{"compound": "Ti vacancy in a stack of amorphous ZrO2 between TiN(001) electrodes with 5.2 more O per nm²", "system": "interface 1, electrode-side interfacial plane, coordination 5 N + 1 O, 8.6×10^13 cm^-2", "method": "HSE06", "remark": "one site in one model; includes another atom's leaving its site; includes a wider rearrangement of the stack; another form of the defect shifts it differently; only its sign was checked against measurements", "ΔΦe, positive for increasing effective work function [eV]": 0.00}